First-principles data

BaErCuS3 (Cmcm), at 300 K by r²SCAN → lattice thermal conductivity (a) 4.2 W/(m K), lattice thermal conductivity (b) 1.9 W/(m K), lattice thermal conductivity (c) 2.5 W/(m K)
Y2Se2S (Cmcm), calculated at 600 K by r²SCAN → lattice thermal conductivity 1.3 W/(m K), isotopically pure lattice thermal conductivity 1.3 W/(m K), lattice thermal conductivity in 100 nm grains 1.1 W/(m K), lattice thermal diffusivity 0.79 mm²/s, isochoric heat capacity 1.65 MJ/(m³ K), heat capacity weighted anharmonic linewidth percent of frequency 4.6
Nb3Au2 (I4/mmm), calculated at 600 K by r²SCAN (remark: metallic, and in good metals electrons carry most of the heat; by r2SCAN, their part is 26 W/(m K) at 300 K; the lattice part leaves out scattering by electrons, so may be too high) → lattice thermal conductivity (a) 3.4 W/(m K), lattice thermal conductivity (b) 3.4 W/(m K), lattice thermal conductivity (c) 1.9 W/(m K)
CuZnP2O7 (P-1), calculated at 600 K by r²SCAN → lattice thermal conductivity (a) 2.9 W/(m K), lattice thermal conductivity (b) 3.0 W/(m K), lattice thermal conductivity (c) 1.8 W/(m K)